Simulation summary

ligand-exchange equilibrium [Hf(OH)₂(H₂O)₆]²⁺ + C₂H₈O₇P₂ ⇌ [Hf(C₂H₆O₇P₂)(H₂O)₆]²⁺ + 2 H₂O in water, ligand, in any protonation state: 1-hydroxyethane-1,1-diphosphonate / ωB97M-V/SMD//B3LYP-D4 with no outer waters (remark: not checked against measurements, and ωB97M-V/SMD's mean absolute error on binding constants is 8.1 log units) / decimal logarithm of the equilibrium constant K at 25 °C: 18.3 / standard free energy of reaction (ΔG°_r, 25 °C): -104.4 kJ mol⁻¹